Simulation summary

We ran MACE-MPA-0+D3(BJ) (machine-learned potential) on Hf2ZrS2Se4 (C2/m, #12) and found that its volume is 23 Å³/atom.

We ran PBEsol on Mg2MoWN4 (C2/m, #12) and found that its volume is 10 Å³/atom.

We ran PET-MAD-S 1.6 (machine-learned potential) on TiPt5 (Cmmm, #65) and found that its volume is 15 Å³/atom.

We ran r2SCAN on MgZr4Zn (P4/mmm) (remark: doubtful: it relaxed to a cell whose proportions differ from the given one's by over 8%) and found that its volume is 22 Å³/atom.

When K2O6ICl (Pm, #6) is calculated with MACE-MPA-0 (machine-learned potential), the volume is 20 Å³/atom.

We ran r2SCAN on NaAlPb2O6 (R3, #146) and found that its volume is 12 Å³/atom.

When Co3Ni2AgAl15 (Cm, #8) is calculated with MACE-MPA-0 (machine-learned potential), the volume is 14 Å³/atom.

We ran OFR2 on Ru2PN3 (Pm) and found that its volume is 10 Å³/atom.

We ran r2SCAN on NbMoGe4 (C2/m, #12) and found that its volume is 16 Å³/atom.

When Ca5Pd4Au (P4/mmm, #123) is calculated with PET-OMAD-S (machine-learned potential), the volume is 21 Å³/atom.

When Sc2Cu2Bi (P4/mbm) is calculated with PBEsol, the volume is 18 Å³/atom.

We ran r2SCAN on Pd2AgZn6 (P-62m) and found that its volume is 15 Å³/atom.